DFT results

nickel monosilicide in Pnma, freestanding 1.17 nm thick membrane with (010) surface orientation, made, 7 atomic layers thick, top surface covered by an ordered fluorine overlayer at 3.5 atoms nm⁻², T = 300 K, current ∥ [100], from atomic-sphere projections by DFT-r2SCAN -> fraction of the ballistic conductance carried by the adsorbed F atoms 0.4 %, ballistic conductance projected onto layer 1 from the top (Ni + Si), normalized to the total 16.1 %, ballistic conductance projected onto layer 2 from the top (Ni + Si), normalized to the total 12.9 %, ballistic conductance projected onto layer 3 from the top (Ni + Si), normalized to the total 12.7 %, ballistic conductance projected onto layer 4 from the top (Ni + Si), normalized to the total 12.8 %, ballistic conductance projected onto layer 5 from the top (Ni + Si), normalized to the total 12.7 %
Rh(CH2CHCH2)3(g) + 3/2 CH3CH(CH3)OH(g) → Rh(s) + 3/2 CH3C(CH3)O(g) + 3 CH3CHCH2(g) by r2SCAN+rVV10//rev-vdW-DF2 (remark: this method missed its lab check, putting depositions too far uphill) -> reaction energy (electronic) -0.70 eV, ΔrG at 200 °C, pi = 1 bar for every gas -2.76 eV, ΔrG at 300 °C, pi = 1 bar for every gas -3.16 eV, ΔrG at 400 °C, pi = 1 bar for every gas -3.55 eV
clean (100)-oriented TiN surface, MoO2Cl2 adsorbed on a full inhibitor layer of thiophene (bound by thiophene → C4H3S* + ½ H2; 3.9 per nm²), supercell area of 1.78 nm² by transition-state theory on rev-vdW-DF2//r2SCAN+rVV10 (remark: not checked against measurements; its electronic state is in doubt; with estimated vibrations) -> Arrhenius Ea for molecular desorption at 400 °C 1.26 eV, log10 of the rate constant for non-dissociative desorption in s⁻¹ at 250 °C 7.0, log10 of the rate constant for non-dissociative desorption in s⁻¹ at 400 °C 9.7, log10 of the rate constant for non-dissociative desorption in s⁻¹ at 550 °C 11.4
gaseous GeH2(NMe3)⁺, doublet, cation of: dihydrido(trimethylamine)germanium by ωB97X-D3(BJ) -> net Hirshfeld charge on the Ge atom 0.43 e, charge from Hirshfeld population analysis on each terminal H bound to the central Ge -0.01 e, Hirshfeld charge on the trimethylamine ligand 0.59 e, Ge Hirshfeld spin population 0.77, integrated spin density per monoatomic H ligand of the central Ge (Hirshfeld partitioning) 0.07, Hirshfeld spin population on the trimethylamine ligand 0.1
amorphous Al2O3 with 7.2×10¹⁴ OH/cm², Mo(CO)6 adsorbed on a full inhibitor layer of HCOOH (bound by HCOOH + OH* → CHO2* + H2O; 4.5 per nm²), less one molecule per cell,, supercell area of 1.11 nm² by transition-state theory on ωB97M-V//r2SCAN+rVV10 (remark: not checked against measurements; one patch of a glass that a learned potential made; the slab has a lower form; with estimated vibrations) -> Arrhenius Ea for molecular desorption at 250 °C 0.63 eV, log10 of the rate constant for non-dissociative desorption in s⁻¹ at 150 °C 8.9, log10 of the rate constant for non-dissociative desorption in s⁻¹ at 250 °C 10.3, log10 of the rate constant for non-dissociative desorption in s⁻¹ at 350 °C 11.3
pentatitanium trisilicide in P63/mcm, Zn_{Si} defect by optB86b-vdW on r2SCAN geometries (remark: not checked against measurements) -> heat of solution of zinc (references: bulk Zn and bulk Si) 1.82 eV
gas-phase reaction HfCl4(OH2) → HfCl4 + H2O by ωB97M(2)//PBE0-D3(BJ) (remark: not checked against measurements) -> bond dissociation enthalpy at 298 K 62.6 kJ/mol
bixbyite In2O3 in Ia-3, interstitial C, in the growth that favours it most, with chemical potentials relative to the elements of 0 eV for C by r2SCAN with HSE06 band edges + a hydrogenic model with r2SCAN's band mass (remark: a lower state may be missing; not checked against measurements) -> ΔEf(q = +1) with the Fermi energy at the VBM 1.15 eV, ΔEf(q = 0) with the Fermi energy at the VBM 3.73 eV